DFT results

Compound, System, Functional, Remark, net Bader charge of the reacting W atom at the TS [e], net Bader charge of the reacting C atom at the TS [e], net Bader charge of the reacting H atom at the TS [e]
bare W(110), "reaction Ta(NtBu)(NMe2)3 → C10H26N4Ta* + H* (by C-H scission; Ta(NtBu)(NMe2)3 = (tert-butylimido)tris(dimethylamido)tantalum) at a full inhibitor layer of aniline (bound by aniline → C6H6N* + ½ H2; 2.7 per nm²), 1.48 nm² cell", r2SCAN+rVV10, "an unconfirmed saddle; the inhibitors move aside, over an unknown barrier", 0.16, 0.47, -0.34